DFT results

Calculations on the recoil ejection of Si(OH) from the surface of Si0.5Ge0.5(100):OH,H with OH at the Si and H at the Ge of each dimer, alternating sides of the row (kick along the outward normal to the group Si(OH) as a whole, which has 2 Si-Ge and 1 Si-Si bonds to the surface and whose Si lies 2.13 Å below the highest atom, 1.22 nm² cell at 0 K, one trajectory after a recoil of 8.098 eV) with r²SCAN molecular dynamics yield a rise of the Si(OH) (at 8.8 fs) of 0.51 Å, a rise of the Si(OH) (at 19.3 fs) of 1.04 Å, a rise of the Si(OH) (at 31.3 fs) of 1.54 Å, a rise of the Si(OH) (at 46.3 fs) of 2.04 Å, a rise of the Si(OH) (at 62.8 fs) of 2.54 Å and a rise of the Si(OH) (at 80.8 fs) of 3.01 Å.